Calculated properties

- elementary step CH2CHCHCH* → CHCHCHCH* + H* at the N/Ti-terminated (100) surface of TiN: harmonic transition-state theory on optB88-vdW//rev-vdW-DF2 (remark: the same calculation in rev-vdW-DF2 missed its lab check on barriers) log₁₀ of the forward rate constant k_f (s⁻¹) at 200 °C -2.0, log₁₀ of the forward rate constant k_f (s⁻¹) at 300 °C 0.5, log₁₀ of the forward rate constant k_f (s⁻¹) at 400 °C 2.3, log10 of the site-normalized backward rate constant in s⁻¹ at unit coverages, 300 °C 8.0
- reaction MoH2Cp2* → MoHCp2* + H* on Mo(110) precovered with 4.6 H per nm², surface cell area 1.75 nm²: harmonic transition-state theory on rev-vdW-DF2 (remark: this method missed its lab check on clean surfaces' barriers; may be too fast, as any rise to the separated fragments isn't counted) log₁₀ of the forward rate constant k_f (s⁻¹) at 200 °C 10.7, log₁₀ of the forward rate constant k_f (s⁻¹) at 300 °C 11.2, log₁₀ of the forward rate constant k_f (s⁻¹) at 400 °C 11.5, log10 of the reactive sticking coefficient at 300 °C, neglecting site blocking by the layer 0.0
- elementary step CCN* → C2* + N* at the Al/Ni-terminated (110) surface of NiAl: harmonic transition-state theory on RPBE//rev-vdW-DF2 log₁₀ of the forward rate constant k_f (s⁻¹) at 200 °C -12.4, log₁₀ of the forward rate constant k_f (s⁻¹) at 300 °C -8.2, log₁₀ of the forward rate constant k_f (s⁻¹) at 400 °C -5.2, log10 of the site-normalized backward rate constant in s⁻¹ at unit coverages, 300 °C -4.5
- reaction between surface-bound Ta(NH2)Cl2 and one hydrogen adatom to give Ta(NH2)Cl and HCl, both adsorbed, on the N-terminated (10-11) face of epsilon-phase TaN: harmonic transition-state theory on optB88-vdW//rev-vdW-DF2 (remark: the same calculation in rev-vdW-DF2 missed its lab check on barriers; a much lower path may exist; the saddle is mainly another motion than the bond's breaking; a reactant or product has no intact minimum) log10 of the forward rate constant in s⁻¹ at 200 °C, per site at unit coverages -19.0, log10 of the forward rate constant in s⁻¹ at 300 °C, per site at unit coverages -13.1, log10 of the forward rate constant in s⁻¹ at 400 °C, per site at unit coverages -9.0